Simulation summary

According to DFT (PBEsol), a neutral Ga vacancy in a sheet of GaSe (under -0.8% of biaxial strain in its plane, 36-atom cell, Ga-rich) has a formation energy of 2.74 eV.